Computed values

compound; symmetry; method; remark; highest zone-center phonon [cm-1]
CaAuLiGe2; I-4m2; hybrid DFT (HSE06); without LO-TO splitting; 368
CoAlF6; R-3; DFT (PBEsol); without LO-TO splitting; 640